Computed values

Within rev-vdW-DF2, atomic I adsorbed on Ru(0001) precovered with 5.9 Cl per nm² (1.02 nm² cell) is found to have a shortest adsorbate-to-substrate I–Ru bond distance of 2.73 Å.